| Formula | Space group | Method | Resistivity times mean free path, ρλ (along c) [10⁻¹⁶ Ω m²] |
|---|---|---|---|
| YAgAs | P63/mmc | DFT-PBEsol | 10.82 |
| L10 AuPd | P4/mmm | DFT-PBEsol | 8.518 |